{"formula": "K3SF", "sg": "Pm-3m", "xc": "WC", "theoretical bandgap [eV]": 2.42}
{"formula": "Ti3MoC3N", "sg": "R3m", "case": "-2.25% biaxial strain in the (10-10) plane", "xc": "HSE06", "theoretical bandgap [eV]": 0.00}